Within PET-OMAD-S (machine-learned potential), zinc-blende MgSe (+3% (110) biaxial strain) is found to have an atomic volume of 27.0 A^3/atom.
Al₅InSb₆ (space group P3m1) was studied in HSE06, where its computed minimum direct band gap equals 1.196 eV.
YRu2GeP (space group I4mm) was studied in r2SCAN, where its lattice parameter a equals 4.125 Å, its unit-cell parameter c equals 9.727 Å, its ρ_calc equals 7.918 g/cc and its mean nearest-neighbor separation equals 2.500 Å.
Within r2SCAN, AlNiO₃ (space group R-3) is found to have an atomic volume of 8.8 A^3/atom.